{"formula": "diffusion of the pair of substitutional S and a vacancy on Si sites along the Σ5 (310)[001] symmetric tilt grain boundary in fluorite NiSi2", "xc": "RPBE", "remark": "not checked against measurements; a lower path may exist", "ΔE_m ([001]) [eV]": 1.43, "ΔE_m ([1-30]) [eV]": 1.88, "lowest-direction migration energy relative to bulk [eV]": 0.07, "migration barrier in the easiest direction minus the bulk's, plus the segregation energy [eV]": -0.89}
{"formula": "NbN", "sg": "P-6m2", "case": "Os interstitial migration", "xc": "r²SCAN", "remark": "not checked against measurements", "activation energy for migration within the (001) plane [eV]": 1.33, "migration barrier in all three dimensions [eV]": 2.59, "highest saddle-point energy along the Os diffusion path relative to bulk Os [eV]": 13.25}
{"formula": "IrO₂", "sg": "P4₂/mnm", "case": "Ta interstitial migration", "xc": "RPBE on r2SCAN geometries", "remark": "not checked against measurements; a structure wasn't relaxed in its final electronic state", "migration barrier E_m (∥ [001]) [eV]": 0.68, "migration barrier in all three dimensions [eV]": 0.92, "highest saddle-point energy along the Ta diffusion path relative to bulk Ta [eV]": 1.00}
{"formula": "NbSi₂", "sg": "P6₂22", "case": "Ti diffusion by exchange with a vacancy, on the Nb sublattice, in a pair with one Nb vacancy", "xc": "PBEsol on r2SCAN geometries", "remark": "not checked against measurements; an upper bound; activation energies built on it missed their lab check", "migration barrier E_m (∥ [001]) [eV]": 4.79, "upper bound on the 3D migration barrier [eV]": 5.06, "peak energy of the highest impurity–vacancy exchange step, measured from the most strongly bound impurity–vacancy pair [eV]": 4.23}
{"formula": "TaN", "sg": "P-62m", "case": "Os diffusion by exchange with a vacancy, on the Ta sublattice, in a pair with one Ta vacancy", "xc": "RPBE on r2SCAN geometries", "remark": "not checked against measurements; activation energies built on it missed their lab check", "migration barrier E_m (∥ [001]) [eV]": 3.30, "upper bound on the 3D migration barrier [eV]": 4.73, "peak energy of the highest impurity–vacancy exchange step, measured from the most strongly bound impurity–vacancy pair [eV]": 2.22}
{"formula": "ZrSi₂", "sg": "Cmcm", "case": "Ca diffusion by exchange with a vacancy, on Si's site, paired with a Si vacancy, axes c < a < b", "xc": "optB86b-vdW on r2SCAN geometries", "remark": "not checked against measurements; activation energies built on it missed their lab check", "migration barrier E_m (∥ [100]) [eV]": 1.67, "upper-bound migration barrier for diffusion in the (010) plane [eV]": 1.72, "upper bound on the 3D migration barrier [eV]": 2.71, "peak energy of the highest impurity–vacancy exchange step, measured from the most strongly bound impurity–vacancy pair [eV]": 1.67}
{"formula": "Ni₃Si", "sg": "Pm-3m", "case": "Ga interstitial migration", "xc": "optB86b-vdW on r2SCAN geometries", "remark": "not checked against measurements", "activation energy for migration within the (010) plane [eV]": 0.89, "migration barrier in all three dimensions [eV]": 1.35, "highest saddle-point energy along the Ga diffusion path relative to bulk Ga [eV]": 4.04}
{"formula": "diffusion of the interstitial F along the Σ5 (310)[001] symmetric tilt grain boundary in CsCl-type RuAl", "xc": "GGA-PBEsol", "remark": "not checked against measurements", "ΔE_m ([001]) [eV]": 0.14, "ΔE_m ([1-30]) [eV]": 2.52, "lowest-direction migration energy relative to bulk [eV]": 0.02, "migration barrier in the easiest direction minus the bulk's, plus the segregation energy [eV]": -2.69}
{"formula": "diffusion of the pair of substitutional W and a vacancy on Al sites along the Σ5 (310)[001] symmetric tilt grain boundary in L12 Al3Sc", "xc": "r²SCAN", "remark": "not checked against measurements", "ΔE_m ([001]) [eV]": 3.05, "ΔE_m ([1-30]) [eV]": 4.43, "lowest-direction migration energy relative to bulk [eV]": 0.72, "migration barrier in the easiest direction minus the bulk's, plus the segregation energy [eV]": -1.86}
{"formula": "Ti₂AlC", "sg": "P6₃/mmc", "case": "Zr diffusion by exchange with a vacancy, on the Al sublattice, in a pair with one Al vacancy", "xc": "PBEsol on r2SCAN geometries", "remark": "not checked against measurements; an upper bound; activation energies built on it missed their lab check", "activation energy for migration within the (001) plane [eV]": 0.89, "peak energy of the highest impurity–vacancy exchange step, measured from the most strongly bound impurity–vacancy pair [eV]": 0.53}
{"formula": "Ti₃SiC₂", "sg": "P6₃/mmc", "case": "Nb interstitial migration", "xc": "optB86b-vdW on r2SCAN geometries", "remark": "not checked against measurements; a lower, disordered structure isn't counted", "activation energy for migration within the (001) plane [eV]": 0.35, "highest saddle-point energy along the Nb diffusion path relative to bulk Nb [eV]": 3.00, "ΔE (true interstitial − most stable form, on a host atom's site) [eV]": 0.05, "activation energy for migration as a true interstitial, with no stop on a host atom's site [eV]": 0.98}
{"formula": "diffusion of the pair of substitutional Cu and a vacancy on Co sites along the Σ11 (113)[1-10] symmetric tilt grain boundary in fluorite CoSi2", "xc": "r²SCAN", "remark": "not checked against measurements; a path might leave an antisite behind; a lower path may exist", "ΔE_m ([1-10]) [eV]": 4.53, "ΔE_m ([33-2]) [eV]": 4.53, "lowest-direction migration energy relative to bulk [eV]": 1.71, "migration barrier in the easiest direction minus the bulk's, plus the segregation energy [eV]": -0.05}
{"formula": "V2N", "sg": "P-31m", "case": "Mg migration by the vacancy mechanism, on V's site, paired with a vacancy of V", "xc": "optB86b-vdW on r2SCAN geometries", "remark": "not checked against measurements; activation energies built on it missed their lab check", "activation energy for migration within the (001) plane [eV]": 2.72, "upper bound on the 3D migration barrier [eV]": 2.72, "peak energy of the highest impurity–vacancy exchange step, measured from the most strongly bound impurity–vacancy pair [eV]": 1.39}
{"formula": "CuAl2", "sg": "I4/mcm", "case": "Sb migration by the vacancy mechanism, on Al's site, paired with a vacancy of Al", "xc": "r²SCAN", "remark": "not checked against measurements; an upper bound; activation energies built on it missed their lab check", "migration barrier E_m (∥ [001]) [eV]": 0.77, "upper-bound migration barrier for diffusion in the (110) plane [eV]": 0.86, "upper bound on the 3D migration barrier [eV]": 1.09, "peak energy of the highest impurity–vacancy exchange step, measured from the most strongly bound impurity–vacancy pair [eV]": 0.67}
{"formula": "VN", "sg": "P-6m2", "case": "Li interstitial migration", "xc": "PBEsol on r2SCAN geometries", "remark": "not checked against measurements; a structure wasn't relaxed in its final electronic state", "migration barrier E_m (∥ [001]) [eV]": 3.76, "upper bound on the 3D migration barrier [eV]": 4.68, "highest saddle-point energy along the Li diffusion path relative to bulk Li [eV]": 7.09}
{"formula": "diffusion of the pair of substitutional Si and a vacancy on Al sites along the Σ3 (111)[1-10] symmetric tilt grain boundary in CsCl-type RhAl", "xc": "GGA-PBEsol", "remark": "not checked against measurements", "ΔE_m ([1-10]) [eV]": 2.12, "ΔE_m ([11-2]) [eV]": 2.12, "lowest-direction migration energy relative to bulk [eV]": -0.16, "migration barrier in the easiest direction minus the bulk's, plus the segregation energy [eV]": -1.54}
{"formula": "Nb", "sg": "Im-3m", "case": "Zn migration by the interstitial mechanism", "xc": "r²SCAN", "remark": "not checked against measurements; activation energies built on it missed their lab check", "migration barrier in all three dimensions [eV]": 0.13}
{"formula": "α-quartz GeO2", "sg": "P3121", "case": "Co migration by the interstitial mechanism, path: the lowest for long-range travel along one line, charge +2", "xc": "HSE", "remark": "not checked against measurements", "E_m [eV]": 0.23}
{"formula": "Ni₂Si", "sg": "Pnma", "case": "Y diffusion by exchange with a vacancy, substitutional on the Ni site, paired with a Ni vacancy, b < a < c setting", "xc": "RPBE on r2SCAN geometries", "remark": "not checked against measurements; an upper bound; activation energies built on it missed their lab check", "migration barrier E_m (∥ [100]) [eV]": 1.45, "upper bound on the 3D migration barrier [eV]": 1.69, "peak energy of the highest impurity–vacancy exchange step, measured from the most strongly bound impurity–vacancy pair [eV]": 0.99}
{"formula": "Ni₂Al₃", "sg": "P-3m1", "case": "In diffusion by exchange with a vacancy, on the Al sublattice, in a pair with one Al vacancy", "xc": "r²SCAN", "remark": "not checked against measurements; an upper bound; activation energies built on it missed their lab check", "activation energy for migration within the (001) plane [eV]": 1.14, "upper bound on the 3D migration barrier [eV]": 1.57, "peak energy of the highest impurity–vacancy exchange step, measured from the most strongly bound impurity–vacancy pair [eV]": 0.57}
{"formula": "Ta5N6", "sg": "P63/mcm", "case": "Zr migration by the interstitial mechanism", "xc": "PBEsol on r2SCAN geometries", "remark": "not checked against measurements; a lower path may be missing; may be a little too low, as the path may rely on the cell's periodic images", "migration barrier E_m (∥ [001]) [eV]": 6.76, "upper bound on the 3D migration barrier [eV]": 7.30, "highest saddle-point energy along the Zr diffusion path relative to bulk Zr [eV]": 6.46, "activation energy for migration as a true interstitial, with no stop on a host atom's site [eV]": 15.72}
{"formula": "MoC", "sg": "P-6m2", "case": "In interstitial migration", "xc": "RPBE on r2SCAN geometries", "remark": "not checked against measurements", "activation energy for migration within the (001) plane [eV]": 2.13, "upper bound on the 3D migration barrier [eV]": 3.74, "highest saddle-point energy along the In diffusion path relative to bulk In [eV]": 14.09, "ΔE (true interstitial − most stable form, on a host atom's site) [eV]": 1.85, "activation energy for migration as a true interstitial, with no stop on a host atom's site [eV]": 3.26}
{"formula": "diffusion of the pair of substitutional Ge and a vacancy on Si sites along the (211) twin boundary in C11b WSi2", "xc": "GGA-PBEsol", "remark": "not checked against measurements", "ΔE_m ([1-20]) [eV]": 1.82, "ΔE_m ([21-5]) [eV]": 1.82, "lowest-direction migration energy relative to bulk [eV]": 1.00}
{"formula": "A-type La₂O₃", "case": "vacancy-assisted diffusion of substitutional Ca on La sites, path: the lowest for long-range travel within one plane, charge -4", "xc": "GGA-PBEsol", "remark": "the pair may not be bound; not checked against measurements", "E_m [eV]": 1.69}
{"formula": "TiSi₂", "sg": "Cmcm", "case": "Sn interstitial migration, b > c > a", "xc": "optB86b-vdW on r2SCAN geometries", "remark": "not checked against measurements", "migration barrier E_m (∥ [001]) [eV]": 2.14, "activation energy for migration within the (010) plane [eV]": 2.19, "migration barrier in all three dimensions [eV]": 3.06, "highest saddle-point energy along the Sn diffusion path relative to bulk Sn [eV]": 7.90}
{"formula": "HfB₂", "sg": "P6/mmm", "case": "Al interstitial migration", "xc": "PBEsol on r2SCAN geometries", "remark": "not checked against measurements", "migration barrier in all three dimensions [eV]": 3.96, "ΔE (true interstitial − most stable form, on a host atom's site) [eV]": 3.69, "activation energy for migration as a true interstitial, with no stop on a host atom's site [eV]": 0.27}
{"formula": "zinc-blende InP", "sg": "F-43m", "case": "Sc migration by the vacancy mechanism, path: the lowest for long-range travel, on In's site, paired with a vacancy of In, charge -3", "xc": "GGA-PBEsol", "E_m [eV]": 1.44}
{"formula": "Os", "sg": "P6₃/mmc", "case": "Zn diffusion by exchange with a vacancy, on the Os sublattice, in a pair with one Os vacancy", "xc": "r²SCAN", "remark": "not checked against measurements", "activation energy for migration within the (001) plane [eV]": 3.02, "upper bound on the 3D migration barrier [eV]": 3.10, "peak energy of the highest impurity–vacancy exchange step, measured from the most strongly bound impurity–vacancy pair [eV]": 0.94, "vacancy–solute binding energy, positive for attraction [eV]": 0.44}
{"formula": "RuTi", "sg": "Pm-3m", "case": "Rh diffusion by exchange with a vacancy, starting from an Rh_Ti–V_Ti pair, whose minimum-energy arrangement puts Rh on the Ru sublattice", "xc": "PBEsol on r2SCAN geometries", "remark": "not checked against measurements; an upper bound; activation energies built on it missed their lab check", "migration barrier in all three dimensions [eV]": 2.61, "peak energy of the highest impurity–vacancy exchange step, measured from the most strongly bound impurity–vacancy pair [eV]": 1.06}
{"formula": "MoP", "sg": "P-6m2", "case": "Ir diffusion by exchange with a vacancy, on the Mo sublattice, in a pair with one Mo vacancy", "xc": "PBEsol on r2SCAN geometries", "remark": "not checked against measurements; a structure wasn't relaxed in its final electronic state; a saddle isn't fully relaxed; an upper bound; activation energies built on it missed their lab check", "activation energy for migration within the (001) plane [eV]": 4.07, "upper bound on the 3D migration barrier [eV]": 5.76, "peak energy of the highest impurity–vacancy exchange step, measured from the most strongly bound impurity–vacancy pair [eV]": 1.68}
{"formula": "Nb₄N₃", "sg": "I4/mmm", "case": "Si interstitial migration", "xc": "HSE06 on r2SCAN geometries", "remark": "not checked against measurements; a hybrid on so coarse a k-mesh is unreliable in a metal", "activation energy for migration within the (001) plane [eV]": 3.40}
{"formula": "IrSi", "sg": "Pnma", "case": "Os diffusion by exchange with a vacancy, substitutional on the Ir site, paired with an Ir vacancy, b < a < c setting", "xc": "r²SCAN", "remark": "not checked against measurements; an upper bound; activation energies built on it missed their lab check", "migration barrier E_m (∥ [010]) [eV]": 3.09, "upper bound on the 3D migration barrier [eV]": 3.19, "peak energy of the highest impurity–vacancy exchange step, measured from the most strongly bound impurity–vacancy pair [eV]": 3.00}